Simulation summary

gaseous EtCp, name: ethylcyclopentadienyl radical
functional: ωB97X-D3(BJ)
spin population (Hirshfeld) of the CH₂ moiety: 0.07
Hirshfeld ρ_spin(C not bonded to H): 0.36
minimum Hirshfeld spin population on a single CH group: -0.04
highest Hirshfeld spin population among the CH groups: 0.37